Computed values

With HSE06 hybrid DFT, we obtain for O vacancy with added S near the amorphous HfO2/amorphous In2O3 interface (5.4 Å into the amorphous HfO2 from interface 1) (remark: one site in one model; the defect moves or rebonds away from this site) a total spin magnetization in charge state +5 of 1 Bohr magnetons, a nearest-neighbour distance of the S atom (S–O), q = +5 of 1.505 Å, an IAO partial charge on S (charge state +5) of 1.31 e and a largest atomic Hirshfeld spin population, on S, charge state +5 of 0.46 Bohr magnetons.

Calculations on Ga replacing As near the interface of Al2O3 on As-terminated GaAs(001) (6.5 Å into the GaAs from interface 2, the lower As-terminated (001) face of GaAs against Al2O3, at a site bonded to 4 Ga) with HSE06 hybrid DFT (remark: one site in one model) yield a total spin magnetization in charge state -2 of 0.00 Bohr magnetons, a d_min of the Ga atom (bond to Ga, q = -2) of 2.374 Å and an IAO partial charge on Ga (charge state -2) of -0.39 e.